DFT results

Q: What does r2SCAN with semicore states give for a Zn atom (bonded to 4 O at 1.94 to 2.04 Å) in amorphous InZnO_x (In/Zn = 1/5) (quenched structure 6, no defects) (remark: such values missed their lab check; a learned potential made the glass)?
A: The C_Q (e²qQ/h) of ⁶⁷Zn is 13.1 MHz.

Q: What does DFT (r2SCAN) give for a Zn atom (bonded to 4 O; 3.91 Å from the defect) at interstitial H (charge -1; as a hydroxyl; nearest metals In at 2.5 Å, Zn at 2.5 Å, Zn at 2.6 Å, Zn at 2.6 Å and Zn at 2.7 Å) in amorphous InZnO_x (In/Zn = 1/3) (remark: such values missed their lab check; a learned potential made the glass; it may ionize in a larger cell; metals trap two of the electrons, and in HSE06 such forms are almost never as stable as charge +1; includes a lasting rearrangement of the glass; the sign means little, as η is near 1)?
A: The C_Q (e²qQ/h) of ⁶⁷Zn is -22.3 MHz and the EFG asymmetry parameter η is 0.93.

Q: What does DFT (r2SCAN) give for a Zn atom (bonded to 4 O; 3.73 Å from the defect) at an O vacancy holding one H (charge +1; as H on metal; the missing O was bonded to 1 Ga and 3 Zn; nearest metals Zn at 1.9 Å, Zn at 1.9 Å, Ga at 2.0 Å, Zn at 2.4 Å and Zn at 3.7 Å) in amorphous GaZnO_x (Ga/Zn = 1/1) (remark: such values missed their lab check; a learned potential made the glass)?
A: The C_Q (e²qQ/h) of ⁶⁷Zn is -10.9 MHz and the EFG asymmetry parameter η is 0.15.

Task: estimate the DFT (r2SCAN) result for a Zn atom (bonded to 4 O; 3.46 Å from the defect) at an O vacancy with one H 3.6 Å away (charge -1; as H on metal; the missing O was bonded to 4 Zn; the metals nearest to the vacant site are Zn at 1.6 Å, In at 1.6 Å, Zn at 1.9 Å, Zn at 3.3 Å and Zn at 3.5 Å) in amorphous multicomponent oxide with In, Ga and Zn cations in a mole ratio of 1:3:6 (remark: such values missed their lab check; a learned potential made the glass; metals trap two of the electrons, and in HSE06 such forms are almost never as stable as charge +1).
Answer: C_Q (e²qQ/h) of ⁶⁷Zn 19.9 MHz and EFG asymmetry parameter η 0.40

Q: What does DFT (r2SCAN) give for a Zn atom (bonded to 4 O; to 3 O without the defect; 1.81 Å from the defect) at an O vacancy (charge 0; the missing O was bonded to 4 Zn; nearest metals Zn at 1.7 Å, Zn at 1.8 Å, Zn at 2.0 Å, Zn at 3.1 Å and Zn at 3.3 Å) in amorphous Ga-Zn oxide (Ga:Zn = 1:2) (remark: such values missed their lab check; a learned potential made the glass)?
A: The C_Q (e²qQ/h) of ⁶⁷Zn is 26.0 MHz and the EFG asymmetry parameter η is 0.33.

Task: estimate the DFT (r2SCAN) result for a Zn atom (bonded to 4 O; 2.95 Å from the defect) at an O vacancy with one H 2.4 Å away (charge -1; as H on metal; the missing O was bonded to 1 In, 1 Ga and 2 Zn; the metals nearest to the vacant site are Zn at 1.5 Å, Zn at 1.6 Å, In at 2.0 Å, Ga at 3.0 Å and Ga at 3.6 Å) in amorphous multicomponent oxide with In, Ga and Zn cations in a mole ratio of 1:1:2 (remark: such values missed their lab check; a learned potential made the glass; it may ionize in a larger cell; metals trap two of the electrons, and in HSE06 such forms are almost never as stable as charge +1; includes a lasting rearrangement of the glass).
Answer: C_Q (e²qQ/h) of ⁶⁷Zn 22.5 MHz and EFG asymmetry parameter η 0.38

Task: estimate the DFT (r2SCAN) result for a Zn atom (bonded to 4 O; 3.12 Å from the defect) at an O vacancy holding one H (charge -1; as H on metal; the missing O was bonded to 5 Zn; nearest metals Zn at 2.0 Å, Zn at 2.0 Å, Zn at 2.2 Å, Zn at 2.4 Å and Zn at 2.5 Å) in amorphous Ga-Zn oxide (Ga:Zn = 1:5) (remark: such values missed their lab check; a learned potential made the glass; it may ionize in a larger cell; metals trap two of the electrons, and in HSE06 such forms are almost never as stable as charge +1).
Answer: C_Q (e²qQ/h) of ⁶⁷Zn 21.4 MHz and EFG asymmetry parameter η 0.19

Task: estimate the HSE06 on r2SCAN geometries result for a Zn atom (bonded to 4 O; 2.98 Å from the defect) at interstitial H (charge -1; as a hydroxyl; nearest metals Ga at 2.5 Å, Zn at 2.6 Å, Zn at 2.6 Å, Zn at 2.9 Å and Ga at 2.9 Å) in amorphous In-Ga-Zn oxide (In:Ga:Zn = 1:1:4) (remark: such values missed their lab check; a learned potential made the glass; it may ionize in a larger cell; metals trap two of the electrons, and in HSE06 such forms are almost never as stable as charge +1).
Answer: C_Q (e²qQ/h) of ⁶⁷Zn 15.3 MHz